Simulation summary

Formula  Space group  System  Theory  Remark  Result
single Br atom on suspended graphene containing a 21.8° pentagon-heptagon tilt grain boundary  -  -  RPBE-D3(0) on r²SCAN+rVV10 geometries  barely checked against measurements; a lower site may be missing  BE at the most stable site (vs. gas-phase atom, positive if bound) 0.82 eV; relative energy at the most stable site, ½ Br2 reference 0.30 eV; energy of the deepest site relative to adsorption on the pristine sheet -0.01 eV
Al  Fm-3m  Cu-B pair (Cu on Al's site and interstitial B), 108-site supercell, 3.59 Å apart, sharing 3 host neighbours, B beside 6 Al  PBEsol on rescaled r²SCAN geometries  not checked against measurements; may not be converged with the k-mesh  pair binding energy (positive when binding is favorable) 0.046 eV
elemental ruthenium  P63/mmc  substitutional Mn-Mn pair on Ru sites, 96-site supercell, 2.67 Å apart, on lattice sites 2.65 Å apart, sharing 4 host neighbours, antiparallel moments  r2SCAN  this method missed its lab check on indium's pairs in Cu and Ag; the functionals find different magnetic states; this functional magnetizes the host in some of these cells, perhaps spuriously  pair binding energy (positive when binding is favorable) 0.097 eV
single Sr atom on free-standing ML 1H-WS2 with an in-plane S divacancy, both vacancies in the top face at adjacent sites  -  -  rev-vdW-DF2 on r²SCAN+rVV10 geometries  the same calculation in r2SCAN+rVV10 missed its lab check  binding strength at the deepest site, measured from the isolated atom (positive if bound) 3.56 eV; saddle-point energy for permeation relative to the free atom 5.64 eV; energy of the lowest-energy site referenced to the adatom on the pristine sheet -2.70 eV; energy at the top of the pass-through path measured from the adatom state on the pristine monolayer 6.50 eV
molybdenum  Im-3m  interstitial H paired with W substituting for Mo, 108-site supercell, 3.62 Å apart, sharing 1 host neighbour, H beside 4 Mo  r2SCAN  not checked against measurements  pair binding energy (positive when binding is favorable) -0.002 eV
copper  Fm-3m  substitutional Rh-F pair (both on Cu sites), 108-site supercell  PBEsol on rescaled r²SCAN geometries  the same calculation in r2SCAN missed its lab check on indium's pairs in Cu and Ag  binding energy of the lowest-energy configuration found (positive = attractive) 0.013 eV
isolated Ca atom on free-standing monolayer 1H-MoS2 with one Re-for-Mo substitution  -  -  RPBE on r²SCAN+rVV10 geometries  the same calculation in r2SCAN+rVV10 missed its lab check  binding strength at the deepest site, measured from the isolated atom (positive if bound) 1.08 eV; saddle-point energy for permeation relative to the free atom 4.87 eV; energy of the lowest-energy site referenced to the adatom on the pristine sheet -0.33 eV; energy at the top of the pass-through path measured from the adatom state on the pristine monolayer 5.62 eV
isolated Cd atom on substrate-free 1T-PtS2 single layer with a cross-layer S vacancy pair on nearest-neighbour top and bottom sites  -  -  rev-vdW-DF2 on r²SCAN+rVV10 geometries  the same calculation in r2SCAN+rVV10 missed its lab check; the empty opening is metastable  binding strength at the deepest site, measured from the isolated atom (positive if bound) 0.89 eV; saddle-point energy for permeation relative to the free atom 0.47 eV; energy of the lowest-energy site referenced to the adatom on the pristine sheet -0.78 eV; energy at the top of the pass-through path measured from the adatom state on the pristine monolayer 0.58 eV
one N atom on free-standing single-layer 1H-MoS2 with an opposite-face S divacancy of minimal separation  -  -  RPBE-D3(0) on r²SCAN+rVV10 geometries  barely checked against measurements  BE at the most stable site (vs. gas-phase atom, positive if bound) 6.43 eV; relative energy at the most stable site, ½ N2 reference -1.40 eV; energy of the deepest site relative to adsorption on the pristine sheet -5.00 eV
single V atom on S-deficient freestanding monolayer 1T-TiS2, with a closest pair of S atoms removed from the top and bottom surfaces  -  -  HSE06+rVV10 on r²SCAN+rVV10 geometries  the same calculation in r2SCAN+rVV10 missed its lab check; the empty opening is metastable; a lower state that displaces an atom of the sheet isn't counted  binding strength at the deepest site, measured from the isolated atom (positive if bound) 4.13 eV; energy of the lowest-energy site referenced to the adatom on the pristine sheet -0.06 eV
single V adatom on a free-standing pristine 1T-PtS2 monolayer  -  -  r²SCAN+rVV10  this method missed its lab check; at its deepest site the atom has taken the place of one Pt, which it pushed off  binding strength at the deepest site, measured from the isolated atom (positive if bound) 4.72 eV; energy relative to bulk V at its deepest site 0.19 eV
atomic hydrogen (one atom) on freestanding 1L 1H-WSe2 with one vacancy in the top Se sublayer  -  -  RPBE-D3(0) on r²SCAN+rVV10 geometries  barely checked against measurements  BE at the most stable site (vs. gas-phase atom, positive if bound) 2.46 eV; relative energy at the most stable site, ½ H2 reference -0.18 eV
one Zr atom on free-standing monolayer GaS with one S vacancy in the upper face  -  -  rev-vdW-DF2 on r²SCAN+rVV10 geometries  the same calculation in r2SCAN+rVV10 missed its lab check; a lower state that displaces an atom of the sheet isn't counted  binding strength at the deepest site, measured from the isolated atom (positive if bound) 5.22 eV; energy of the lowest-energy site referenced to the adatom on the pristine sheet -1.62 eV
one Ta atom on a suspended 1H-MoS2 monolayer having a single upper-face S vacancy, with 2% biaxial tensile strain  -  -  HSE06+rVV10 on r²SCAN+rVV10 geometries  the same calculation in r2SCAN+rVV10 missed its lab check  binding strength at the deepest site, measured from the isolated atom (positive if bound) 6.72 eV; saddle-point energy for permeation relative to the free atom -4.35 eV; energy of the lowest-energy site referenced to the adatom on the pristine sheet -3.28 eV; energy at the top of the pass-through path measured from the adatom state on the pristine monolayer -0.91 eV
one Nb atom on a substrate-free 1H-MoSe2 single layer with an isolated Se vacancy in the upper atomic plane of Se  -  -  RPBE on r²SCAN+rVV10 geometries  the same calculation in r2SCAN+rVV10 missed its lab check  binding strength at the deepest site, measured from the isolated atom (positive if bound) 4.89 eV; energy of the lowest-energy site referenced to the adatom on the pristine sheet -3.19 eV
one In atom on free-standing pristine monolayer 1H-MoS2, at 2% biaxial tension  -  -  rev-vdW-DF2 on r²SCAN+rVV10 geometries  the same calculation in r2SCAN+rVV10 missed its lab check  binding strength at the deepest site, measured from the isolated atom (positive if bound) 1.58 eV; saddle-point energy for permeation relative to the free atom 4.09 eV